First-principles data

* PdAuS2 in R-3m: r²SCAN shortest Au–S bond length 2.28 Å, shortest Pd–S bond length 2.43 Å
* LaRhPdSn2 in No. 11: r²SCAN shortest Rh–Sn bond length 2.57 Å, shortest Pd–Sn bond length 2.67 Å, shortest La–Pd bond length 3.21 Å
* Ca3BiTe4 in No. 139: r2SCAN+rVV10 shortest Bi–Te bond length 3.15 Å, shortest Ca–Te bond length 3.16 Å
* Y12Co6Au in No. 204: r²SCAN d_NN(Co–Co) 2.16 Å, shortest Y–Co bond length 2.71 Å, shortest Y–Au bond length 3.44 Å
* Gd3Ni2 in No. 12: r²SCAN d_NN(Ni–Ni) 2.58 Å, shortest Gd–Ni bond length 2.77 Å
* PtGeSi in No. 14: r²SCAN shortest Pt–Si bond length 2.38 Å, shortest Ge–Si bond length 2.45 Å
* RbLiCdS2 in No. 119: r2SCAN+rVV10 shortest Cd–S bond length 2.54 Å, shortest Li–S bond length 2.54 Å, shortest Rb–S bond length 3.55 Å
* Li2Ca7TlN2 in No. 65: r²SCAN shortest Ca–N bond length 2.29 Å, d_NN(Li–Li) 3.09 Å, shortest Ca–Tl bond length 3.42 Å
* TaPt3 in P21/m: r²SCAN shortest Ta–Pt bond length 2.73 Å, d_NN(Pt–Pt) 2.76 Å
* C13H8BrI2NO in P-1: r2SCAN+rVV10 shortest H–O bond length 1.03 Å, shortest C–H bond length 1.08 Å, shortest C–N bond length 1.29 Å, shortest C–O bond length 1.33 Å, d_NN(C–C) 1.38 Å, shortest C–Br bond length 1.90 Å
* Ca2Fe2O5 in No. 55: r2SCAN+U shortest Fe–O bond length 1.88 Å, shortest Ca–O bond length 2.34 Å
* Ca2Ni12As7 in No. 174: r²SCAN shortest Ni–As bond length 2.25 Å, shortest Ca–As bond length 2.95 Å